Computed values

Q: What does PET-OMat-S (machine-learned potential) give for Sn substituting for Te in NiAs-type MgTe in P63/mmc (1 in 36)?
A: The substitution energy is 3.1 eV.

Q: What does HSE06+BSE give for a two-dimensional crystal of 16H polytype of CdI2 in P63mc, no. 186 (layer count 2)?
A: The binding energy of the lowest direct exciton is 0.780 eV and the energy of the lowest bright exciton is 3.164 eV.